First-principles data

CdMoN₂ in No. 186; r²SCAN; lowest Γ-point phonon frequency excluding acoustic modes (imaginary reported as negative) 33.44 cm⁻¹
SrPtAgGe2 in I-4m2; SevenNet-0 (machine-learned potential); lowest Γ-point phonon frequency excluding acoustic modes (imaginary reported as negative) -31.56 cm⁻¹
FeGeZr₂ in No. 11; GGA-PBEsol; lowest Γ-point phonon frequency excluding acoustic modes (imaginary reported as negative) 102.5 cm⁻¹
CGeSi₁₀ in No. 156, -1% biaxial strain in the (0001) plane; MACE-MPA-0 (machine-learned potential); lowest Γ-point phonon frequency excluding acoustic modes (imaginary reported as negative) 58.34 cm⁻¹
LaCdSi2 in P-3m1; PET-MAD-S 1.6 (machine-learned potential); lowest Γ-point phonon frequency excluding acoustic modes (imaginary reported as negative) 50.75 cm⁻¹
Cr₈NbTa₃ in No. 115; r²SCAN; lowest Γ-point phonon frequency excluding acoustic modes (imaginary reported as negative) 110.8 cm⁻¹
HfNSc₂ in No. 71; PET-OMAD-S (machine-learned potential); lowest Γ-point phonon frequency excluding acoustic modes (imaginary reported as negative) 148.8 cm⁻¹
GePb₄Sn₃ in No. 215; GGA-PBEsol; lowest Γ-point phonon frequency excluding acoustic modes (imaginary reported as negative) 16.11 cm⁻¹
LuO₈PSbY in No. 119; GGA-PBEsol; lowest Γ-point phonon frequency excluding acoustic modes (imaginary reported as negative) 79.48 cm⁻¹; mean high-frequency relative permittivity 3.723; directionally averaged long-wavelength refractive index 1.930
F₆NO₂V in No. 65, at 4 GPa; PET-OMat-S+D3(BJ) (machine-learned potential); lowest Γ-point phonon frequency excluding acoustic modes (imaginary reported as negative) 26.97 cm⁻¹
Mo₅Nb₂Ta in No. 139; HSE; lowest Γ-point phonon frequency excluding acoustic modes (imaginary reported as negative) 126.4 cm⁻¹
Pt₃Si₂Sr in No. 191; PET-MAD-S 1.6 (machine-learned potential); lowest Γ-point phonon frequency excluding acoustic modes (imaginary reported as negative) 43.53 cm⁻¹
Cd3Zn2S4Se in R3m, -0.5% uniaxial strain along [11-20]; HSE; lowest Γ-point phonon frequency excluding acoustic modes (imaginary reported as negative) 29.17 cm⁻¹
Ga₅In₃S₃Se₅ in No. 156, +1.5% biaxial strain in the (0001) plane; MACE-MPA-0+D3(BJ) (machine-learned potential); lowest Γ-point phonon frequency excluding acoustic modes (imaginary reported as negative) 15.47 cm⁻¹
Zn2SeTe in P3m1, at 2 GPa; HSE; lowest Γ-point phonon frequency excluding acoustic modes (imaginary reported as negative) 28.02 cm⁻¹
Ga₃InSTe₃ in No. 156, -1% biaxial strain in the (0001) plane; r²SCAN+D3(BJ); lowest Γ-point phonon frequency excluding acoustic modes (imaginary reported as negative) 17.26 cm⁻¹
Be₃Se₅TeZn₃ in No. 156; GGA-PBEsol; lowest Γ-point phonon frequency excluding acoustic modes (imaginary reported as negative) 31.86 cm⁻¹
rubidium hexafluorotantalate in No. 225, +2% uniaxial strain along [001]; SG4; lowest Γ-point phonon frequency excluding acoustic modes (imaginary reported as negative) 19.61 cm⁻¹; mean high-frequency relative permittivity 1.674; directionally averaged long-wavelength refractive index 1.294; optical birefringence (extraordinary minus ordinary) -0.003
Mg₂Se₄Sn in No. 121; r²SCAN; lowest Γ-point phonon frequency excluding acoustic modes (imaginary reported as negative) 69.71 cm⁻¹; mean high-frequency relative permittivity 5.069; directionally averaged long-wavelength refractive index 2.251; optical birefringence (extraordinary minus ordinary) 0.060
Mo₆NiRu in No. 200; GGA-PBEsol; lowest Γ-point phonon frequency excluding acoustic modes (imaginary reported as negative) 77.54 cm⁻¹
GeRhRuTi in No. 216, on the lattice of MnRuRhGe; MACE-MPA-0 (machine-learned potential); lowest Γ-point phonon frequency excluding acoustic modes (imaginary reported as negative) 187.9 cm⁻¹
Ni₂P₂Zr in No. 164; GGA-PBEsol; lowest Γ-point phonon frequency excluding acoustic modes (imaginary reported as negative) 149.0 cm⁻¹
AlGaO₃ in No. 160, at 0.5 GPa; rev-vdW-DF2; lowest Γ-point phonon frequency excluding acoustic modes (imaginary reported as negative) 116.4 cm⁻¹; κ_l,avg (300 K) 5.717 W m⁻¹ K⁻¹; lattice thermal conductivity perpendicular to the c axis at room temperature 6.840 W m⁻¹ K⁻¹; phonon thermal conductivity along the c-axis at room temperature 3.470 W m⁻¹ K⁻¹; mean κ_lat of the monoisotopic crystal at room temperature 5.731 W m⁻¹ K⁻¹
Al₂B₂GaP₅ in No. 160, on the lattice of GaAl2B2As5; r²SCAN; lowest Γ-point phonon frequency excluding acoustic modes (imaginary reported as negative) 78.53 cm⁻¹
AlLaMgY in No. 216; r²SCAN; lowest Γ-point phonon frequency excluding acoustic modes (imaginary reported as negative) 139.9 cm⁻¹
Cd₅S₃Se₂ in No. 119, -1% uniaxial strain along [001]; HSE; lowest Γ-point phonon frequency excluding acoustic modes (imaginary reported as negative) 39.04 cm⁻¹
Mo₂NiRu₃ in No. 187, +2.25% shear strain between [11-20] and [1-100]; GGA-PBEsol; lowest Γ-point phonon frequency excluding acoustic modes (imaginary reported as negative) 67.49 cm⁻¹
CoNiZn2 in P4/mmm; DFT-LDA; lowest Γ-point phonon frequency excluding acoustic modes (imaginary reported as negative) 82.85 cm⁻¹
Al₂InP₃ in No. 71; PET-OMAD-S (machine-learned potential); lowest Γ-point phonon frequency excluding acoustic modes (imaginary reported as negative) 72.68 cm⁻¹
Be₂HgSSe₂ in No. 36; GGA-PBEsol; lowest Γ-point phonon frequency excluding acoustic modes (imaginary reported as negative) 42.53 cm⁻¹; mean high-frequency relative permittivity 7.377; directionally averaged long-wavelength refractive index 2.716
CdMgO₆WZn in No. 146; r²SCAN; lowest Γ-point phonon frequency excluding acoustic modes (imaginary reported as negative) 59.79 cm⁻¹; mean high-frequency relative permittivity 4.673; directionally averaged long-wavelength refractive index 2.162; optical birefringence (extraordinary minus ordinary) -0.055
Sr2PbSnO6 in P21/c; MACE-MPA-0 (machine-learned potential); lowest Γ-point phonon frequency excluding acoustic modes (imaginary reported as negative) 72.93 cm⁻¹